First-principles data

Within r2SCAN-L, PCl3 [#2] (remark: doubtful) is found to have a harmonic mean of the directional hole effective masses of 2.013 m_e.
Within DFT (PBEsol), ordered Mg0.75Hg0.25O [#156] (remark: doubtful: the gap is so narrow that the bands may be inverted) is found to have a harmonic mean of the directional hole effective masses of 0.614 m_e.
LaYTl2Te2S2 [#10] was studied in DFT (PBEsol), where its harmonic mean of the directional hole effective masses equals 0.227 m_e, its Hill shear modulus equals 21.21 GPa, its Young's modulus E in the Hill approximation equals 53.16 GPa, its maximum zone-centre phonon frequency ω_max of the modelled cell equals 218.5 cm^-1, its Hill-averaged Poisson ratio equals 0.253 and its longitudinal wave velocity of the polycrystalline aggregate equals 3.180 km/s.
InScO3 [#74] was studied in optB88-vdW, where its harmonic mean of the directional hole effective masses equals 1.071 m_e.
Be3Hg2ZnS6 [#156] was studied in DFT (PBEsol), where its harmonic mean of the directional hole effective masses equals 0.441 m_e, its Hill shear modulus equals 29.87 GPa, its Young's modulus E in the Hill approximation equals 79.09 GPa, its C11 equals 106.9 GPa and its C12 equals 48.09 GPa.
Within DFT (r2SCAN), Ca3In2As4 [#12] (remark: doubtful) is found to have a harmonic mean of the directional hole effective masses of 0.291 m_e.
Au3NbSeTe3 [R3m] was studied in HLE17, where its harmonic mean of the directional hole effective masses equals 0.418 m_e.
Zn2HfO4 [#12] was studied in r2SCAN+D3(BJ)-ATM, where its harmonic mean of the directional hole effective masses equals 1.067 m_e.
ordered AlP0.2As0.8 [#160] was studied in DFT (PBEsol), where its harmonic mean of the directional hole effective masses equals 0.261 m_e, its Hill shear modulus equals 40.75 GPa, its Young's modulus E in the Hill approximation equals 103.5 GPa, its C11 equals 137.3 GPa and its C12 equals 48.08 GPa.
Al2CO [#166] was studied in MS0, where its harmonic mean of the directional hole effective masses equals 0.627 m_e.
Sr2PCl [#166] was studied in optB88-vdW, where its harmonic mean of the directional hole effective masses equals 0.713 m_e.
Within DFT-LDA, CSi9 [#82] is found to have a harmonic mean of the directional hole effective masses of 0.361 m_e.